{"formula": "Ga(010) on an YOF(0001) substrate", "xc": "r2SCAN+rVV10", "remark": "this method failed a lab check: a work of adhesion's change between two substrates", "work of separation [J/m²]": 0.32, "work of adhesion (at most twice the metal's surface energy) [J/m²]": 0.32, "contact angle [degrees]": 139}
{"formula": "P42/mnm RuO2(110) on F-43m InSb(110)", "xc": "r2SCAN+rVV10 with HSE06 band edges", "remark": "this method failed a lab check: a barrier's change between two metals on one substrate", "electron barrier [eV]": 0.32, "hole barrier [eV]": -0.23}
{"formula": "junction between HgxMg1−xTe (x = 0.5625) and CdTe, coherently strained to (110)-oriented CdTe", "xc": "HSE06 + SOC", "electron barrier from the first layer into the second [eV]": 0.296, "hole barrier from the first layer into the second [eV]": 0.009, "calculated first layer's gap [eV]": 0.961, "calculated second layer's gap [eV]": 1.266}
{"formula": "monoclinic PbTi3O7(100)/cubic ScPdSb(110)", "xc": "r2SCAN+rVV10", "work of separation [J/m²]": 1.32, "shortest distance across [Å]": 1.95, "interface dipole [eV]": -0.82}